First-principles data

## c-boron monoarsenide, Pt_B, sublattice concentration 1/27
LDA results
remark: doubtful
net magnetic moment of the simulation cell (spin only): 0.043 μB
largest local magnetic moment (spin contribution): 0.010 μB

## Cd2ZnO3 (space group Imm2), Ga substituting for Cd, 1 in 10
HSE06 results
calculated widest gap in the density of states around EF: 1.181 eV
calculated occupied-unoccupied gap: 0.000 eV

## trigonal Co1 Mo1 Ni1 (space group P3m1, trigonal)
vdW-DF-cx results
calculated band gap: 0.0 eV

## 3R-copper aluminum dioxide, Fe_Cu, dopant: Fe, 14.3%
r2SCAN results
net magnetic moment of the simulation cell (spin only): 3 μB
largest local magnetic moment (spin contribution): 2.824 μB

## tetragonal ordered Ta0.375Nb0.625 (space group P4/mmm, tetragonal), (110)-oriented surface, 6.9 Å slab
HSE06 results
remark: doubtful
DOS near EF (about ±0.2 eV): 0.851 states/eV per atom

## Bi3SbSe3Te3 (space group Cm), neutral Sb-on-Bi antisite (site 1 of 3), 30-atom cell, from the pure elements
SevenNet-l3i5 (machine-learned potential) results
remark: doubtful: it includes the strain energy of another functional's geometry
E_f: 0.2 eV

## tetragonal Ni1 Rh1 Si2 (space group P4mm, tetragonal), Co_Ni, dopant: Co, 25%
LDA results
DOS near EF (about ±0.4 eV): 0.523 states/eV per atom

## monoclinic I4 Li1 Y1 (space group P2/m, monoclinic), 2D sheet, 2 ML
rev-vdW-DF2 results
calculated band gap: 2.2 eV

## Sc4Au3Ge (space group R-3m), neutral Au vacancy (next to 3 Au, 3 Ge and 8 Sc), 32-atom cell
BEEF-vdW results
DOS near EF (about ±0.4 eV): 0.907 states/eV per atom

## orthorhombic Al1 Ca1 Ga1 Zn2 (space group Imm2, orthorhombic), (100)-oriented surface, 6.1 Å slab
r2SCAN results
surface energy per unit area: 1.2 J/m^2

## hexagonal Ge1 Ti2 (space group P-62m, hexagonal)
AM05 results
DOS near EF (about ±0.4 eV): 0.728 states/eV per atom

## CeIrAlH2 (space group P63/mmc), neutral Ce-on-Al antisite, 30-atom cell
r2SCAN results
DOS near EF (about ±0.4 eV): 0.687 states/eV per atom
spin polarization ratio near the Fermi energy: 38.53 %
largest local magnetic moment (spin contribution): 0.931 μB

## cubic Co2 Si1 Zn1 (space group Fm-3m, cubic)
r2SCAN+rVV10 results
Fermi velocity averaged over the Fermi surface: 2.692 10⁵ m/s

## high-temperature barium metasilicate, Ge_Si, sublattice concentration 1/8
HSE06 results
calculated widest gap in the density of states around EF: 6.137 eV
calculated occupied-unoccupied gap: 6.137 eV

## monoclinic Ba3 Ga4 Si2 (space group C2/m, monoclinic), Vac_Si (q = 0), 27 atoms per supercell
r2SCAN+SOC results
DOS near EF (about ±0.4 eV): 0.499 states/eV per atom

## beta-Li3TaO4 (space group C2/c), Ge substituting for Ta, 1 in 4
optB88-vdW results
net magnetic moment of the simulation cell (spin only): 0.999 μB
largest local magnetic moment (spin contribution): 0.386 μB

## monoclinic O8 Pb2 Zr3 (space group C2/m, monoclinic)
MACE-MPA-0 (machine-learned potential) results
bulk modulus K: 77 GPa

## ThCd2 (space group P6/mmm), (11-20) surface, 10.0 Å film
HSE06 results
remark: doubtful: it includes the strain energy of another functional's geometry
surface energy per unit area: 1.0 J/m^2

## trigonal Ge5 Si2 Sn5 (space group P3m1, trigonal), C_Ge (site 1 of 5), sublattice concentration 1/15
PBEsol results
substitution energy: 2.0 eV

## Mn4CoPt3 (space group Pmmm)
vdW-DF2 results
net magnetization: 2.2 μB/atom

## tetragonal Cd1 Fr1 P1 (space group P4/nmm, tetragonal), (100)-oriented surface, 11.2 Å slab
HSEsol+SOC results
calculated band gap: 0.6 eV

## tetragonal Co1 Ga5 Rh4 (space group P4/mmm, tetragonal), (110)-oriented surface, 4.2 Å slab
HSE06 results
net magnetization: 0.2 μB/atom

## SnSi3CGe3 (space group Pmm2)
OFR2 results
remark: doubtful: it includes the strain energy of another functional's geometry
formation energy per atom: 0.2 eV per atom

## trigonal Bi3 Co2 La9 Ni1 (space group P-3m1, trigonal)
N12 results
remark: doubtful: it includes the strain energy of another functional's geometry
formation energy per atom: -0.5 eV per atom